Simulation summary

formula & symmetry & functional & result \\
\hline
SrSiTeO$_{6}$ & P312 & DFT-HSE06 & calculated least direct gap 5.69 eV; calculated band gap with spin-orbit coupling 5.50 eV \\
SrSnF6 & Fm-3m & r2SCAN0 & formation energy -3.40 eV/atom \\
KCuTiTe$_{3}$ & P2$_{1}$/m & r2SCAN+rVV10 & density 5.30 g/cm³; energy above competing phases 12 meV/atom; cohesive energy 3.72 eV/atom \\
Cu$_{5}$S$_{4}$ & I-42m & r2SCAN+rVV10 & elongation of the equilibrium shape 1; flatness of the equilibrium shape 1.04; share of the equilibrium shape on its main form of face 45 %; mean surface energy of the equilibrium shape 0.699 J/m²; formation energy of a 5 nm particle -0.181 eV per atom; sphericity of the equilibrium shape 0.95 \\